With r²SCAN+rVV10, we obtain for amorphous Si0.53Y0.3La0.17O1.765 (remark: a learned potential made the glass) a harmonic heat capacity (100 K) of 0.211 J/(g K), a harmonic heat capacity (150 K) of 0.313 J/(g K), a harmonic heat capacity (200 K) of 0.393 J/(g K), a harmonic heat capacity (250 K) of 0.455 J/(g K), a harmonic heat capacity (300 K) of 0.505 J/(g K) and a harmonic heat capacity (400 K) of 0.575 J/(g K).
Calculations on amorphous Si0.93Sr0.07O1.93 with r²SCAN+rVV10 (remark: a learned potential made the glass; the cells have voids) yield a harmonic heat capacity (100 K) of 0.256 J/(g K), a harmonic heat capacity (150 K) of 0.396 J/(g K), a harmonic heat capacity (200 K) of 0.513 J/(g K), a harmonic heat capacity (250 K) of 0.612 J/(g K), a harmonic heat capacity (300 K) of 0.696 J/(g K) and a harmonic heat capacity (400 K) of 0.824 J/(g K).
With r²SCAN+rVV10, we obtain for amorphous Ge33Se33Si34 (remark: a learned potential made the glass) a harmonic heat capacity (500 K) of 0.401 J/(g K) and a harmonic heat capacity (600 K) of 0.406 J/(g K).
Calculations on amorphous Al95Ta5 oxide with r²SCAN+rVV10 (remark: a learned potential made the glass) yield a harmonic heat capacity (100 K) of 0.199 J/(g K), a harmonic heat capacity (150 K) of 0.351 J/(g K), a harmonic heat capacity (200 K) of 0.488 J/(g K), a harmonic heat capacity (250 K) of 0.601 J/(g K), a harmonic heat capacity (300 K) of 0.690 J/(g K) and a harmonic heat capacity (400 K) of 0.815 J/(g K).
Calculations on amorphous Si61Al27B12 oxynitride with 14% N with r²SCAN+rVV10 (remark: a learned potential made the glass) yield a harmonic heat capacity (500 K) of 1.00 J/(g K) and a harmonic heat capacity (600 K) of 1.07 J/(g K).
With r2SCAN meta-GGA, we obtain for amorphous Co11Mo55Ni17Ti17 (remark: a learned potential made the glass; some cells are partly ordered) a harmonic heat capacity (100 K) of 0.194 J/(g K), a harmonic heat capacity (150 K) of 0.251 J/(g K), a harmonic heat capacity (200 K) of 0.279 J/(g K), a harmonic heat capacity (250 K) of 0.293 J/(g K), a harmonic heat capacity (300 K) of 0.302 J/(g K) and a harmonic heat capacity (400 K) of 0.310 J/(g K).
Calculations on amorphous Fe0.6Co0.2B0.2 with r2SCAN meta-GGA (remark: a learned potential made the glass) yield a harmonic heat capacity (100 K) of 0.232 J/(g K), a harmonic heat capacity (150 K) of 0.331 J/(g K), a harmonic heat capacity (200 K) of 0.391 J/(g K), a harmonic heat capacity (250 K) of 0.428 J/(g K), a harmonic heat capacity (300 K) of 0.452 J/(g K) and a harmonic heat capacity (400 K) of 0.481 J/(g K).
With r²SCAN+rVV10, we obtain for amorphous Al0.45Y0.24Si0.19Hf0.12O1.655 (remark: a learned potential made the glass) a harmonic heat capacity (500 K) of 0.649 J/(g K) and a harmonic heat capacity (600 K) of 0.679 J/(g K).